Bi1 Sb1 Se1 Te2 (C2/m), 2D form, number of layers: 1; PET-MAD-S 1.6+D3(BJ) (machine-learned potential); cleaving energy 0.34 J/m2